TeSe (P1) by r²SCAN+rVV10 -> average self-force constant of Te 84 N/m, average self-force constant of Se 84 N/m